Relaxed structures from a DFT study of the etch step (*N)SiF3 + HF(g) + iPrOH(g) → *NH + CH3(CH(CH3)(OH))(g) + SiF4(g) (HF breaking the last Si-N back bond, with iPrOH as the proton's relay; once the site has reacted with 2 HF) on β-Si3N4(0001) with 6.0 NH2 and 6.0 NH per nm²

They can include metastable forms and reference structures, such as a clean host or a free molecule. Learned potentials proposed many of the starting structures, and made any amorphous part.

A slab (H46N68Si44), relaxed in r2SCAN+rVV10 with the first 60 atoms held:
158
Lattice="13.1581 0 0 -6.5791 11.3953 0 0 0 22.5" pbc="T T F"
H 10.91 0.98 6
H 6.86 1.36 6
H 1.97 1.46 6
H 4.33 4.77 6
H 0.28 5.16 6
H 8.55 5.26 6
H -2.25 8.57 6
H 6.86 8.96 6
H 1.97 9.06 6
H 4.55 1.87 6.36
H -0.66 2.73 6.36
H 9.27 3 6.36
H -2.03 5.66 6.36
H 5.92 6.52 6.36
H 2.69 6.8 6.36
H 4.55 9.46 6.36
H -0.66 10.32 6.36
H -3.89 10.6 6.36
N 8.77 0 7.2
Si 10.49 0.21 7.2
Si 7.73 1.38 7.2
Si 1.52 2.21 7.2
N -0.2 2.39 7.2
N 4.61 2.43 7.2
N 8.75 2.78 7.2
N 2.19 3.8 7.2
Si 3.91 4.01 7.2
Si 1.15 5.18 7.2
Si 8.1 6.01 7.2
N -1.97 6.22 7.2
N 6.38 6.19 7.2
N 2.17 6.58 7.2
N 8.768 7.6 7.2
Si -2.67 7.81 7.2
Si 7.73 8.98 7.2
Si 1.52 9.8 7.2
N -0.2 9.99 7.2
N 4.61 10.02 7.2
N -4.41 10.38 7.2
N 4.39 0 8.65
N 10.98 1.02 8.65
N 1.97 1.37 8.65
N 6.78 1.41 8.65
Si 5.06 1.59 8.65
Si -1.15 2.42 8.65
Si 9.25 3.59 8.65
N -2.19 3.8 8.65
N 4.41 4.82 8.65
N 0.2 5.2 8.65
N 8.55 5.17 8.65
Si -1.52 5.39 8.65
Si 5.43 6.22 8.65
Si 2.67 7.38 8.65
N 4.39 7.6 8.65
N -2.17 8.62 8.65
N 1.97 8.97 8.65
N 6.78 9 8.65
Si 5.06 9.19 8.65
Si -1.15 10.02 8.65
Si -3.91 11.18 8.65
N 8.77 0.006 10.126
Si 10.489 0.203 10.103
Si 7.74 1.397 10.101
Si 1.502 2.215 10.091
N -0.223 2.391 10.103
N 4.631 2.419 10.096
N 8.761 2.8 10.1
Si 3.921 4.002 10.116
Si 1.159 5.186 10.113
Si 8.086 6.003 10.104
N -1.952 6.212 10.1
N 6.362 6.19 10.096
N 2.181 6.59 10.098
N 8.774 7.59 10.132
Si -2.663 7.795 10.103
Si 7.737 8.978 10.103
Si 1.51 9.812 10.098
N -0.213 9.983 10.094
N 4.618 10.014 10.096
N -4.391 10.368 10.091
N 2.199 3.802 10.155
N 2.032 1.342 11.451
Si 5.078 1.568 11.541
Si 2.674 7.416 11.546
N 1.961 8.985 11.55
Si -3.886 11.169 11.545
N 10.975 1.004 11.557
N 6.796 1.419 11.556
Si -1.167 2.403 11.575
Si 9.252 3.605 11.563
N 4.422 4.8 11.581
N 0.227 5.216 11.581
N 8.538 5.18 11.561
Si -1.497 5.387 11.565
Si 5.421 6.215 11.558
N 4.392 7.606 11.648
N -2.166 8.597 11.557
N 6.802 9.03 11.562
Si 5.082 9.197 11.56
Si -1.148 9.988 11.557
N -2.184 3.802 11.664
N -2.169 11.372 11.654
H 2.428 1.981 12.132
N 4.508 2.425 12.905
N 8.748 2.731 12.942
N -2.029 6.253 12.941
N 6.438 6.258 12.929
N 2.172 6.562 12.937
N -0.151 9.988 12.945
N 4.563 10.063 12.94
Si 10.465 0.237 13.029
Si 7.721 1.367 13.018
H 0.579 1.734 12.985
N -0.247 2.312 13.002
Si 8.128 6.033 13.014
Si -2.678 7.835 13.025
Si 7.729 8.993 13.031
Si 1.543 9.803 13.018
N -4.416 10.372 12.965
Si 3.974 4.037 13.081
Si 1.146 5.202 13.056
N -4.381 7.624 13.184
N 2.178 11.393 13.176
N 2.279 3.956 13.368
H 9.504 2.667 13.626
H -0.223 3.102 13.634
H -2.478 5.621 13.604
H 2.906 6.585 13.637
H 6.111 6.956 13.597
H 4.179 9.427 13.637
H -0.512 10.646 13.633
H 4.392 1.82 13.709
H 1.938 3.086 13.744
H -3.685 10.349 13.674
N 6.716 1.332 14.433
N 0.112 5.105 14.431
N 8.683 5.197 14.422
N -2.23 8.726 14.438
N 6.72 8.9 14.435
N 2.102 8.983 14.439
N 10.829 1.121 14.464
H 8.39 4.238 14.542
N 4.612 4.722 14.515
H 5.522 5.151 14.538
H -0.649 5.762 14.513
H 11.773 1.449 14.596
H 6.197 2.176 14.643
H 1.722 8.063 14.613
H -1.246 8.888 14.592
H 6.088 9.675 14.581
H 3.991 5.043 15.238
H 10.406 0.767 15.31
H 7.22 1.033 15.258
H 0.577 4.941 15.312
H 8.607 5.72 15.283
H -2.685 8.406 15.282
H 7.236 8.698 15.281
H 2.06 9.553 15.273
